Calculated properties

We ran rVV10 on Sn2ZrSe6 in R-3, no. 148 and found that its average volume per atom is 27.0 Å³/atom.
We ran r2SCAN on RbLiMgO2 in C2/m, no. 12 (remark: doubtful) and found that its hole effective mass (harmonic mean over directions) is 3.337 m_e.
We ran LDA on Ba2CuAgGe6 in Amm2 and found that its average DOS within approximately ±0.4 eV of the Fermi level is 0.251 states/eV per atom.
When NaRhSe2 in P-3m1 is calculated with RPA@r2SCAN, the E_form is -0.84 eV atom⁻¹.
When CsAuClF2 in C2/m, no. 12 is calculated with PET-MAD-S 1.6 (machine-learned potential), the E_form is -1.72 eV atom⁻¹.
We ran HSE06 on Au4Al in I4/m, no. 87 and found that its average DOS within approximately ±0.4 eV of the Fermi level is 0.248 states/eV per atom.
When YTl2BiS4 in P2/m is calculated with r2SCAN, the low-frequency dielectric constant is 48.8.
We ran PBEsol on Zn2STe in P3m1, no. 156 ((11-20)-plane biaxial strain: +1.2%) (remark: without LO-TO splitting) and found that its top zone-centre optical mode is 316 cm^-1.